First-principles data

| Compound | Case | Method | Remark | log10(R_Mo(110)/R_SiO2) for uptake at 150 °C |
|---|---|---|---|---|
| pair of bare Mo(110) and, as its reference, amorphous SiO2 with 4.1 OH/nm² | initial uptake of tricarbonyl(trimethylenemethane)ruthenium after the inhibitor pyridine (100 Pa; a layer with a one-molecule gap in each cell wherever it stays), precursor gas at 10 Pa | transition-state theory on r2SCAN+rVV10 (no better than guessing on published processes) | this method missed its lab check on sticking probabilities; first steps on ideal surfaces, not a film's selectivity; one patch of a glass that a learned potential made; the reference surface relaxed to a lower form; the slab has a lower form; this approach missed its lab check on selectivity; uptake on Mo(110) is rough | -4.5 |